2H-MoTe2 in P63/mmc, Zn on Mo's site | r²SCAN+rVV10 (remark: this charge state isn't settled) | nearest-neighbour Zn–Te distance, charge state -3 2.74 Å | off-center displacement of Zn (charge state -3) 0.12 Å